Simulation summary

a-HfO2/a-InGa3Zn2O8 interface with a nearby oxygen vacancy, 0.1 Å into the amorphous HfO2 from interface 2 | TASK (remark: one site in one model; shallow levels aren't counted; the defect moves or rebonds away from this site; a lower structure may be missing) | stable charge across the gap of amorphous InGa3Zn2O8 2 e
a-Al2O3/a-InGa3Zn2O8 interface with a nearby oxygen vacancy, 0.4 Å into the amorphous Al2O3 from interface 2, at a site bonded to 2 Al + 1 Ga + 1 In | TASK (remark: one site in one model; shallow levels aren't counted; includes a wider rearrangement of the stack; a lower structure may be missing) | stable charge across the gap of amorphous InGa3Zn2O8 2 e